DFT results

DFT (PBE) predicts that Nb4CN2 (I4/mmm) (+1.5% biaxial strain in the (001) plane, other dimensions held) has a density of states N(E) averaged over approximately E_F ± 0.2 eV of 0.482 states/eV per atom, a strain energy per atom of 10.73 meV atom⁻¹ and an avg. in-plane stress (+ = tension) of 9.246 GPa.